monoclinic Ag2HgICl3 (Cm) / r2SCAN+rVV10 / occupation n_4d per Ag atom: 9.9 / centroid of the occupied Ag 4d PDOS (E_VBM = 0): -2.38 eV / occupation n_5d per Hg atom: 9.9 / centroid of the occupied Hg 5d PDOS (E_VBM = 0): -6.51 eV / occupation n_5p per I atom: 5.3 / centroid of the occupied I 5p PDOS (E_VBM = 0): -2.31 eV
rhombohedral Cr6US8 (R-3) / DFT-r2SCAN / occupation n_3d per Cr atom: 4.9 / occupied Cr 3d band center relative to the Fermi level: -2.62 eV / occupation n_6d per U atom: 1.8 / occupation n_5f per U atom: 3.2 / occupied U 5f band center relative to the Fermi level: -0.40 eV / occupation n_3p per S atom: 4.7
Sr4Ce3PaN8 (R-3m) / DFT-r2SCAN / occupation n_5d per Ce atom: 1.6 / occupied Ce 5d band center relative to the Fermi level: -3.01 eV / occupation n_4f per Ce atom: 1.0 / occupied Ce 4f band center relative to the Fermi level: -1.53 eV / occupation n_6d per Pa atom: 1.9 / occupied Pa 6d band center relative to the Fermi level: -3.38 eV
monoclinic Ba2PuO2(AsO4)2 (C2/m) / r2SCAN+U / occupation n_5p per Ba atom: 5.9 / centroid of the occupied Ba 5p PDOS (E_VBM = 0): -10.14 eV / occupation n_6d per Pu atom: 1.6 / centroid of the occupied Pu 6d PDOS (E_VBM = 0): -3.49 eV / occupation n_5f per Pu atom: 4.8 / centroid of the occupied Pu 5f PDOS (E_VBM = 0): -1.65 eV
monoclinic Hf3Ni4As4 (Pm) / DFT-r2SCAN / occupation n_5d per Hf atom: 3.2 / occupied Hf 5d band center relative to the Fermi level: -3.38 eV / occupation n_3d per Ni atom: 8.9 / occupied Ni 3d band center relative to the Fermi level: -2.34 eV / occupation n_4s per As atom: 1.5 / occupied As 4s band center relative to the Fermi level: -12.41 eV
tetragonal GaNbO4 (I41md) / DFT-r2SCAN / occupation n_4s per Ga atom: 0.5 / centroid of the occupied Ga 4s PDOS (E_VBM = 0): -6.22 eV / occupation n_4p per Ga atom: 0.7 / centroid of the occupied Ga 4p PDOS (E_VBM = 0): -4.17 eV / occupation n_4d per Nb atom: 2.4 / centroid of the occupied Nb 4d PDOS (E_VBM = 0): -4.04 eV
rhombohedral Ir2AuSn4 (R-3m) / DFT-r2SCAN / occupation n_5d per Ir atom: 8.2 / occupied Ir 5d band center relative to the Fermi level: -2.77 eV / occupation n_5d per Au atom: 9.6 / occupied Au 5d band center relative to the Fermi level: -4.98 eV / occupation n_5s per Sn atom: 1.4 / occupied Sn 5s band center relative to the Fermi level: -7.69 eV
rhombohedral InVF2 (R-3m) / r2SCAN+U+rVV10 / occupation n_5s per In atom: 1.4 / occupied In 5s band center relative to the Fermi level: -4.67 eV / occupation n_5p per In atom: 1.6 / occupied In 5p band center relative to the Fermi level: -2.89 eV / occupation n_3d per V atom: 3.4 / occupied V 3d band center relative to the Fermi level: -2.65 eV